DFT results

[r2SCAN+rVV10] trigonal MgCl2(0001)/TiO2(100) (P42/mnm): work per unit area to separate the interface into two free surfaces = 0.169 J m⁻², shortest film–substrate distance = 2.99 Å, interfacial dipole energy = -0.0763 eV